With HSE06 hybrid DFT, we obtain for the Ge_Zr–Ge_Zr center in monoclinic zirconia (charge +1, spin 1/2, about Ci symmetry, nucleus: Zr with 7 O at 2.03 to 2.44 Å, 3.92 Å from the atom with the most spin, mean of 2 alike) (remark: the isotropic part is numerically unsure by about 3 MHz; the isotropic part lacks core polarization) a principal ⁹¹Zr hyperfine value (smallest in size) of -1.02 MHz, a principal ⁹¹Zr hyperfine value (middle in size) of -1.11 MHz and a principal ⁹¹Zr hyperfine value (largest in size) of -1.95 MHz.
With HSE06 hybrid DFT, we obtain for the W_Hf–Sr_Hf center in ordered Hf0.5Zr0.5O2 in Pc, #7 (polar orthorhombic phase, Hf and Zr in alternate (001) planes, charge +1, spin 1/2, about C1 symmetry, nucleus: Zr with 7 O at 2.03 to 2.29 Å, 4.02 Å from the atom with the most spin) (remark: this charge is never the stable one; the isotropic part is numerically unsure by about 3 MHz; the isotropic part lacks core polarization) a principal ⁹¹Zr hyperfine value (smallest in size) of -10.8 MHz, a principal ⁹¹Zr hyperfine value (middle in size) of -11.0 MHz and a principal ⁹¹Zr hyperfine value (largest in size) of -26.0 MHz.